Simulation summary

We ran r²SCAN on LuScO2Cl2 (P2/m) and found that its net magnetic moment μ is 0.0 μB per atom.
When Li2PdGa (F-43m) is calculated with r2SCAN+rVV10, the net magnetic moment μ is 0.0 μB per atom.
We ran r²SCAN on Cs3YAsO3(AsO4) (P3m1) and found that its net magnetic moment μ is 0.0 μB per atom.
When ScSeBr (Pmmn) is calculated with rev-vdW-DF2, the net magnetic moment μ is 0.0 μB per atom.
We ran r²SCAN on Hg2CrO5 (C2/m) and found that its net magnetic moment μ is 0.0 μB per atom.
We ran r²SCAN on YAgSi (P-62m) and found that its net magnetic moment μ is 0.0 μB per atom.
When Cs2WBr6 (Fm-3m) is calculated with vdW-DF-cx, the net magnetic moment μ is 0.2 μB per atom.
We ran r2SCAN+U on BaNiO2 (Cmcm) and found that its net magnetic moment μ is 0.0 μB per atom.